Formula, Symmetry, System, Functional, Average volume per atom [Å³ per atom]
CuPt-ordered GaInSb₂, -, -, DFT (LDA), 30.8
Mg₂SeTe, #160, -, PET-OMat-S (machine-learned potential), 30.6
Mo₃WN₄, #186, -, DFT-PBE, 10.2
Sn₂Zn₂Ti₂Zr, #69, "(010) biaxial strain, ε = -3%", DFT-PBE, 17.9
In2Ga6Se5S3, P3m1, -0.75% biaxial strain in the (0001) plane, PBE+D3(BJ), 24.1
Al₂PAs, #156, "(0001) biaxial strain, ε = -0.75%", DFT-PBEsol, 21.4
ZrP₅, #63, -, DFT (LDA), 16.1
ZrSe₂, #164, -, DFT (LDA), 23.7
MoRuSe2Te2, P2/m, at 4 GPa, PET-OMat-S (machine-learned potential), 20.9
SnZrBa₂O₆, #225, -, DFT-PBEsol, 14.5
ScB₂As₃, #164, -, PBE+D3(BJ), 15.7
YLaO₃, #156, -, SevenNet-0 (machine-learned potential), 15.3
CoPtFe₂, #65, -, DFT-PBEsol, 12.2
Nb₃ZrN₄, #166, -, PET-MAD-S 1.6 (machine-learned potential), 11.1
Ru₂ScRbO₆, #121, -, DFT-r2SCAN, 11.7
Tb7Ni4InSi12, P4/m, -, DFT-PBE, 17.6